Calculated properties

At the r2SCAN+rVV10 level, the etch step (*Ge)GeHCl2 → *GeH + GeCl2(g) (GeCl2 leaving) on Ge(111) with a monolayer of H (one on each outermost Ge atom) (simulation cell of 1.25 nm²) (remark: its k-points omit Γ, so the gap may be too wide) shows a lowest unoccupied energy level of the slab relative to vacuum after the reaction step and removal of any gaseous product of -3.20 eV.
According to HSE06-D3(BJ)//r2SCAN+rVV10, the reaction O-H* + InCp → O-In* + CpH (first ligand exchange) on hydroxylated α-Al2O3(0001), with 15.3 bridging OH per nm² (1.37 nm² cell) has a slab LUMO energy relative to vacuum after the reaction step (any gaseous product removed) of -1.08 eV.
At the r2SCAN+rVV10 level, the etch step (*N)SiF3 + HF(g) + H2O(g) → *NH + H2O(g) + SiF4(g) (HF breaking the last Si-N back bond, with H2O as the proton's relay; once the site has reacted with 2 HF) on β-Si3N4(0001) with 6.0 OH and 6.0 NH per nm² (1.50 nm² cell) (remark: one edge is a state of the slab's back; the reference surface relaxed to a lower form; the surface is metastable, as it has a lower form) shows an energy of the lowest unoccupied state of the initial slab, referenced to vacuum of -2.12 eV.
At the HSE06-D3(BJ)//r2SCAN+rVV10 level, the reaction O-Zr(NMe2)3* → O-ZrH(NMe2)2* + MeN=CH2 (β-hydride elimination; following O-H* + Zr(NMe2)4 → O-Zr(NMe2)3* + HNMe2; the grafted Zr is bonded to two O of the surface) on hydroxylated monoclinic ZrO2(-111), with 4.5 bridging OH per nm² (1.33 nm² cell) shows a slab LUMO energy relative to vacuum after the reaction step (any gaseous product removed) of -2.06 eV.
According to HSE06-D3(BJ)//r2SCAN+rVV10, the reaction O-SiMe2(OMe)* + H2O → O-SiMe2(OH)* + MeOH (co-reactant's ligand exchange; following O-H* + SiMe2(OMe)2 → O-SiMe2(OMe)* + MeOH; the grafted Si is bonded to one O of the surface) on low-cristobalite SiO₂(101) carrying 4.9 single (Q³) SiOH groups per 100 Å² (in-plane supercell area of 1.63 nm²) has a slab LUMO energy relative to vacuum after the reaction step (any gaseous product removed) of -1.20 eV.
According to r2SCAN+rVV10, the etch step (*Si)2(*SiH)Si• + SF6(g) → (*Si)2(*SiH)SiF + SF5(g) (the dangling bond taking F from SF6) on H-terminated Si(100)-(2×1) (one H per dimer atom) (simulation cell of 1.18 nm²) (remark: its k-points omit Γ, so the gap may be too wide) has a lowest unoccupied energy level of the slab relative to vacuum after the reaction step and removal of any gaseous product of -3.79 eV.
According to HSE06-D3(BJ)//r2SCAN+rVV10, the reaction CH3* + H* → CH4(g) (recombinative desorption) at two top atoms that face each other across a trough (Al-CH3 and As-H) on AlAs(110) slab, otherwise clean (in-plane supercell area of 1.36 nm²) (remark: its k-points omit Γ, so the gap may be too wide) has a slab LUMO energy relative to vacuum after the reaction step (any gaseous product removed) of -3.80 eV.
According to r2SCAN+rVV10, the etch step (*Ge)2(*SiH)Ge• + HCl(g) → (*Ge)2(*SiH)GeCl + H(g) (the dangling bond taking Cl from HCl) on Si₀.₅Ge₀.₅(100)-(2×1):H (one H per dimer atom) (simulation cell of 1.22 nm²) (remark: its k-points omit Γ, so the gap may be too wide; one random arrangement of the alloy) has a lowest unoccupied energy level of the slab relative to vacuum after the reaction step and removal of any gaseous product of -3.72 eV.